tetragonal MoSi2 (I4/mmm, No. 139), vacancies created by randomly removing Si atoms, c = 12.2/100 per lattice site, or 18% relative to Si sites only by GGA-PBEsol (remark: the lattice partly rebuilt itself on relaxing; a cell changed shape, which a film might not allow; not fully relaxed) → minimum Mo–Mo nearest-neighbor distance 2.51 angstrom, shortest Mo–Si distance 2.36 angstrom, minimum Si–Si nearest-neighbor distance 2.30 angstrom